crystal; symmetry; system; method; average distance between the defect N atom and 3 neighboring Mo atoms [Å]
2H-MoS2; P63/mmc; N on S's site, 2H polytype, at the measured lattice, charge -1, C3v symmetry; GGA-PBEsol; 2.014